DFT results

Task: estimate the r2SCAN result for N2NbZr (P4/mmm, No. 123) (remark: doubtful: the k-mesh, or the interpolation on it, may be too coarse).
Answer: DOS near E_F (about ±0.2 eV) 0.447 states/eV per atom and Fermi-surface average of v_F 8.160 10⁵ m/s

Task: estimate the PBE result for PtRu3GeSi3 (Pm) (on the lattice of PtNi3GeSi3).
Answer: average nearest-neighbour interatomic distance 2.386 angstrom and ⟨d_NN⟩ (Ru site, 10-fold coordination) 2.569 angstrom

Task: estimate the HSE06 result for HfO6Ti2 (C2, No. 5).
Answer: calculated band gap E_g 5.29 eV

Task: estimate the r2SCAN+D4 result for Sb (R-3m, No. 166).
Answer: incompressibility 64 GPa
When Sb (trigonal, R-3m) is measured, the bulk modulus is 42 GPa.

Task: estimate the PBEsol result for O3RuSr (Imma, No. 74) (under +4.5% shear between [010] and [100]).
Answer: average nearest-neighbour interatomic distance 2.075 angstrom, shortest center-to-vertex distance in the Sr coordination polyhedron 2.465 angstrom and maximum first-shell Sr–neighbour separation r_max 2.699 angstrom

Q: What does PBE give for Cd2O8SSe (Pm, No. 6) (+1% isotropic strain within the (001) plane)?
A: The CBM effective mass is 0.40 m0.

Q: What does PET-OMat-S (machine-learned potential) give for Fe2MnPt3 (P2/m, No. 10)?
A: The heat of formation is -0.27 eV atom⁻¹.

Task: estimate the PBE result for AuCuSn2 (P-3m1, No. 164).
Answer: heat of formation -0.12 eV atom⁻¹

Q: What does r2SCAN give for B2 AlNi (at 8 GPa)?
A: The a-axis lattice constant is 2.822 angstrom, the calculated density is 6.328 g cm⁻³, the average nearest-neighbour interatomic distance is 2.444 angstrom, the shortest center-to-vertex distance in the Al coordination polyhedron is 2.444 angstrom, the maximum first-shell Al–neighbour separation r_max is 2.444 angstrom and the volume change is -4.050 %.
In experiments on AlNi (B2, Pm-3m) at ambient pressure, a = 2.887 Å. In experiments on AlNi (Pm-3m) at ambient pressure, the density is 5.86 g/cm³.

Task: estimate the PBE0@PBE result for an isolated sheet of MoSSe (-2% in-plane biaxial strain).
Answer: calculated band gap E_g 2.80 eV

Task: estimate the PBE+D3(BJ) result for I6PbTi (R3, No. 146).
Answer: V/N 38.3 Å³ per atom

Task: estimate the PBEsol result for rhodochrosite (CMnO3) (R-3c, No. 167) ([11-20] axis strained by +1%, remaining dimensions unchanged).
Answer: calculated band gap E_g 2.16 eV

Task: estimate the MACE-MPA-0 (machine-learned potential) result for Pb2GaNbO6 (P4/mmm).
Answer: incompressibility 160 GPa

Task: estimate the PET-OMat-S (machine-learned potential) result for PbTi2SnO6 (Fm-3m).
Answer: arithmetic mean of the Voigt and Reuss shear moduli 86.02 GPa, modulus of elasticity (Hill average) 220.6 GPa, C11 276.7 GPa, C12 114.9 GPa, C44 89.62 GPa and VRH Poisson's ratio 0.282

Q: What does PBE give for AuCoP2Ti2 (Pmn21, No. 31)?
A: The V/N is 14.2 Å³ per atom.

Task: estimate the r2SCAN result for Cd4S3Se2Zn (R3m, No. 160) (+0.8% isotropic strain within the (0001) plane).
Answer: CBM effective mass 0.13 m0

Task: estimate the PBE result for Al2InN5Sc2 (C2/c, No. 15).
Answer: CBM effective mass 0.46 m0

Task: estimate the PBE result for an isolated sheet of ordered GeTe0.75S0.25 (+1.6% in-plane biaxial strain).
Answer: E_vac − E_VBM 4.54 eV

Q: What does PET-OMAD-S (machine-learned potential) give for ordered Ge0.75Si0.25 (P-3m1, No. 164) ([0001] axis strained by +1.6%, remaining dimensions unchanged)?
A: The E_strain is 2.594 meV atom⁻¹ and the applied uniaxial stress (σ > 0 for tension) is 2.289 GPa.

Task: estimate the PBE result for Cl6Ge2LiRb (P4/mmm, No. 123) (at 3 GPa).
Answer: V/N 26.2 Å³ per atom

Q: What does LDA give for K2NiF4-type MnO4Sr2?
A: The magnetic moment is 0.00 μB/atom.

Task: estimate the PBE result for F6K2MnNa (I4/mmm, No. 139) (-1.2% isotropic strain within the (001) plane).
Answer: magnetic moment 0.40 μB/atom

Q: What does PET-MAD-S 1.6+D3(BJ) (machine-learned potential) give for BiF4Na (R-3m, No. 166)?
A: The arithmetic mean of the Voigt and Reuss shear moduli is 23.88 GPa, the modulus of elasticity (Hill average) is 61.78 GPa, the C11 is 117.7 GPa, the C12 is 51.47 GPa, the C13 is 31.97 GPa and the C33 is 45.74 GPa.

Q: What does r2SCAN give for S8Ti2VW (Cmm2, No. 35) ((001) in-plane biaxial strain of +3.6%, no out-of-plane cell relaxation)?
A: The average nearest-neighbour interatomic distance is 2.353 angstrom, the shortest center-to-vertex distance in the Ti coordination polyhedron is 2.364 angstrom and the maximum first-shell Ti–neighbour separation r_max is 2.615 angstrom.